- bcc W Σ3 (111)[1-10] symmetric tilt grain boundary containing S solute, most stable interstitial site, solute coverage of 1 atom per 0.70 nm²: r2SCAN meta-GGA (remark: this method missed its lab check) E_seg vs. substitutional solute in bulk W (E_seg < 0: segregation favored) -3.17 eV